| Compound | Space group | Case | Theory | Remark | Result |
|---|---|---|---|---|---|
| alpha-Al2O3 | No. 167 | N_{O}-Mg_{Al}, charge state +3, C1 symmetry | r²SCAN | - | mean distance from N to 2 O neighbours (for the defect's N) 1.365 Å; net spin moment 1 μB |
| bixbyite In2O3 | Ia-3 | N on O's site next to Zn on In's site, charge +4, C1 symmetry | r²SCAN | the defect has a further local mode, which wasn't calculated | mean distance from N to 2 O neighbours (for the defect's N) 1.251 Å; net spin moment 0 μB |
| HfO4Zr | No. 7 | Sc_{Hf}-N_{O}, orthorhombic (polar), (001) planes occupied alternately by Hf and Zr, defect charge +2, O site with CN = 3, C1 local symmetry | PBEsol at r2SCAN's lattice | - | mean distance from N to 2 O neighbours (for the defect's N) 1.453 Å |
| rutile SnO2 | P42/mnm | In on Sn's site next to N on O's site, charge +4, C1 symmetry | r²SCAN | - | mean distance from N to 2 O neighbours (for the defect's N) 1.267 Å; net spin moment 0 μB |